* ordered Cd$_{0.4}$Hg$_{0.6}$Te (R3m): DFT-PBEsol volume 34.4 Å³ per atom
* Ag2InAlTe4 (I-4): PET-OMat-S+D3(BJ) (machine-learned potential) bulk modulus 45 GPa
* ordered BeHg$_{0.5}$Zn$_{1.5}$O$_3$ (P3m1): TM calculated band gap 0.00 eV
* LiCuGa$_2$Se$_4$ (I-42m), [100] axis strained uniaxially by +1%: hybrid DFT (HSE06) (remark: without LO-TO splitting) highest zone-center phonon 371 cm⁻¹
* MnCo (Pmma), biaxially strained by -0.5% in the (001) plane: PET-OMat-S (machine-learned potential) energy relative to the unstrained cell 0.649 meV/atom, mean in-plane stress, positive in tension -2.058 GPa
* Ta$_2$WReP$_4$ (P-6m2): SevenNet-l3i5 (machine-learned potential) bulk modulus 236 GPa
* TiRh4Pt (F-43m): DFT (r2SCAN) (remark: without LO-TO splitting) highest zone-center phonon 364 cm⁻¹
* ordered Mg$_{0.5}$Hg$_{0.5}$SnTe$_2$ (P2/m): DFT (r2SCAN) formation energy -0.37 eV per atom
* Ti$_2$ZnAl (I4/mmm): hybrid DFT (HSE06) formation energy -0.30 eV per atom
* wurtzite MgSe (P6$_3$mc), biaxially strained by -2.4% in the (10-10) plane: DFT-PBEsol (remark: without LO-TO splitting) highest zone-center phonon 294 cm⁻¹
* Ba$_2$CaO$_3$ (Immm): WC volume 18.4 Å³ per atom
* Pd4InGaAl4 (C2/m): SOGGA density of states within about 0.2 eV of the Fermi level 0.255 states/eV per atom
* Ge$_3$S$_2$Se$_4$ (P3m1): MS0 (remark: doubtful: the gap is so narrow that the bands may be crossed or inverted) calculated band gap 0.04 eV
* KTlSi (P-6m2): PET-MAD-S 1.6 (machine-learned potential) bulk modulus 25 GPa
* MgSc$_3$C (Pm-3m): vdW-DF-cx lowest optical phonon at the zone centre (negative if imaginary) 185.4 cm⁻¹
* ordered Sn$_{0.25}$Si$_{0.25}$Ge$_{0.5}$ (Pm), [010] axis strained uniaxially by +2%: DFT-PBEsol volume 25.1 Å³ per atom